In-Ga-Zn oxide (amorphous, 2:3:1 metal atomic ratio), Ga atom (bonded to 5 O; 3.10 Å from the defect) at an O vacancy holding two H (charge +2; as one H on metal and a hydroxyl; the missing O was bonded to 1 In and 2 Ga; nearest metals Ga at 1.9 Å, In at 1.9 Å, Ga at 3.1 Å, Ga at 3.2 Å and Ga at 3.6 Å) | HSE06 on r²SCAN geometries (remark: such values missed their lab check; a learned potential made the glass; includes a lasting rearrangement of the glass) | ⁷¹Ga quadrupolar coupling constant C_Q: 15.3 MHz
amorphous In-Ga oxide (In:Ga = 2:1), Ga atom (bonded to 6 O at 1.85 to 2.13 Å), defect-free, quenched sample 3 | r²SCAN (remark: such values missed their lab check; a learned potential made the glass) | ⁷¹Ga quadrupolar coupling constant C_Q: -13.0 MHz | ηQ: 0.89
a-In-Ga-O (cation ratio In:Ga = 1:5), Ga atom (bonded to 4 O; 3.21 Å from the defect) at an O vacancy with one H 4.1 Å away (charge +1; as H on metal; the missing O was bonded to 3 Ga; the metals nearest to the vacant site are Ga at 2.2 Å, Ga at 2.6 Å, Ga at 2.9 Å, Ga at 3.1 Å and Ga at 3.1 Å) | r²SCAN (remark: such values missed their lab check; a learned potential made the glass) | ⁷¹Ga quadrupolar coupling constant C_Q: 15.3 MHz | ηQ: 0.62
amorphous Ga-Zn oxide (Ga:Zn = 2:1), Ga atom (bonded to 4 O; 2.56 Å from the defect) at interstitial H (charge +1; as a hydroxyl; nearest metals Ga at 2.4 Å, Ga at 2.6 Å, Zn at 2.6 Å, Ga at 2.6 Å and Zn at 3.2 Å) | r²SCAN (remark: such values missed their lab check; a learned potential made the glass) | ⁷¹Ga quadrupolar coupling constant C_Q: -15.0 MHz | ηQ: 0.58
In-Ga-Zn oxide (amorphous, 3:1:1 metal atomic ratio), Ga atom (bonded to 5 O at 1.85 to 2.01 Å), sample 8, generated by quenching, no defect introduced | r²SCAN (remark: such values missed their lab check; a learned potential made the glass; the sign means little, as η is near 1) | ⁷¹Ga quadrupolar coupling constant C_Q: 22.4 MHz | ηQ: 0.94
a-In-Ga-O (cation ratio In:Ga = 1:1), Ga atom (bonded to 4 O; to 5 O without the defect; 2.41 Å from the defect) at an O vacancy (charge 0; the missing O was bonded to 3 In and 1 Ga; nearest metals In at 1.6 Å, In at 2.0 Å, Ga at 2.4 Å, In at 2.4 Å and In at 3.7 Å) | r²SCAN (remark: such values missed their lab check; a learned potential made the glass) | ⁷¹Ga quadrupolar coupling constant C_Q: 26.9 MHz | ηQ: 0.52
amorphous In-Ga-Zn oxide (In:Ga:Zn = 2:1:3), Ga atom (bonded to 4 O; 3.74 Å from the defect) at an O vacancy (charge +2; the missing O was bonded to 2 In and 1 Zn; nearest metals Zn at 2.3 Å, In at 2.3 Å, In at 2.8 Å, In at 3.1 Å and In at 3.2 Å) | r²SCAN (remark: such values missed their lab check; a learned potential made the glass) | ⁷¹Ga quadrupolar coupling constant C_Q: -13.6 MHz | ηQ: 0.80
InGaZnO4 in the amorphous phase, Ga atom (bonded to 4 O; 2.81 Å from the defect) at an O vacancy with one H 4.2 Å away (charge -1; as H on metal; the missing O was bonded to 2 In, 1 Ga and 1 Zn; the metals nearest to the vacant site are In at 1.6 Å, In at 2.0 Å, Zn at 2.2 Å, Ga at 3.3 Å and Ga at 3.4 Å) | HSE06 on r²SCAN geometries (remark: such values missed their lab check; a learned potential made the glass; metals trap two of the electrons, and in HSE06 such forms are almost never as stable as charge +1) | ⁷¹Ga quadrupolar coupling constant C_Q: 25.0 MHz
In-Ga-Zn oxide (amorphous, 3:2:1 metal atomic ratio), Ga atom (bonded to 5 O; 3.81 Å from the defect) at an O vacancy holding one H (charge -1; as H on metal; the missing O was bonded to 2 In, 1 Ga and 1 Zn; nearest metals Zn at 1.8 Å, Ga at 2.0 Å, In at 2.2 Å, In at 2.6 Å and In at 3.3 Å) | HSE06 on r²SCAN geometries (remark: such values missed their lab check; a learned potential made the glass; it may ionize in a larger cell; metals trap two of the electrons, and in HSE06 such forms are almost never as stable as charge +1; includes a lasting rearrangement of the glass) | ⁷¹Ga quadrupolar coupling constant C_Q: -18.7 MHz
a-In-Ga-O (cation ratio In:Ga = 3:1), Ga atom (bonded to 4 O; 3.82 Å from the defect) at an O vacancy with one H 2.3 Å away (charge -1; as H on metal; the missing O was bonded to 4 In; the metals nearest to the vacant site are Ga at 1.6 Å, In at 2.2 Å, In at 2.3 Å, In at 2.6 Å and In at 3.7 Å) | HSE06 on r²SCAN geometries (remark: such values missed their lab check; a learned potential made the glass; it may ionize in a larger cell; metals trap two of the electrons, and in HSE06 such forms are almost never as stable as charge +1) | ⁷¹Ga quadrupolar coupling constant C_Q: 26.0 MHz
a-Ga-Zn-O (cation ratio Ga:Zn = 5:1), Ga atom (bonded to 5 O at 1.80 to 2.29 Å), sample 3, generated by quenching, no defect introduced | r²SCAN (remark: such values missed their lab check; a learned potential made the glass) | ⁷¹Ga quadrupolar coupling constant C_Q: 27.5 MHz | ηQ: 0.06
In-Ga-Zn oxide (amorphous, 1:3:6 metal atomic ratio), Ga atom (bonded to 4 O at 1.82 to 1.86 Å), sample 6, generated by quenching, no defect introduced | HSE06 on r²SCAN geometries (remark: such values missed their lab check; a learned potential made the glass) | ⁷¹Ga quadrupolar coupling constant C_Q: 14.9 MHz
amorphous In-Ga-Zn oxide (In:Ga:Zn = 1:2:1), Ga atom (bonded to 4 O; 2.96 Å from the defect) at interstitial H (charge -1; as a hydroxyl; nearest metals Ga at 2.4 Å, Ga at 2.4 Å, In at 2.8 Å, Ga at 2.9 Å and Ga at 3.0 Å) | LAK on r²SCAN geometries (remark: such values missed their lab check; a learned potential made the glass; it may ionize in a larger cell; metals trap two of the electrons, and in HSE06 such forms are almost never as stable as charge +1; includes a lasting rearrangement of the glass; the sign means little, as η is near 1) | ⁷¹Ga quadrupolar coupling constant C_Q: 13.9 MHz
a-Ga-Zn-O (cation ratio Ga:Zn = 1:5), Ga atom (bonded to 5 O at 1.85 to 2.29 Å), sample 6, generated by quenching, no defect introduced | r²SCAN (remark: such values missed their lab check; a learned potential made the glass) | ⁷¹Ga quadrupolar coupling constant C_Q: -13.5 MHz | ηQ: 0.88
a-In-Ga-O (cation ratio In:Ga = 1:2), Ga atom (bonded to 5 O at 1.82 to 2.12 Å), sample 4, generated by quenching, no defect introduced | HSE06 on r²SCAN geometries (remark: such values missed their lab check; a learned potential made the glass) | ⁷¹Ga quadrupolar coupling constant C_Q: 15.6 MHz
In-Ga-Zn oxide (amorphous, 1:4:1 metal atomic ratio), Ga atom (bonded to 5 O; 3.73 Å from the defect) at an O vacancy holding one H (charge -1; as H on metal; the missing O was bonded to 1 In, 1 Ga and 1 Zn; nearest metals Ga at 1.7 Å, In at 2.0 Å, Zn at 2.2 Å, Ga at 3.2 Å and Ga at 3.7 Å) | r²SCAN (remark: such values missed their lab check; a learned potential made the glass; metals trap two of the electrons, and in HSE06 such forms are almost never as stable as charge +1) | ⁷¹Ga quadrupolar coupling constant C_Q: 21.7 MHz | ηQ: 0.26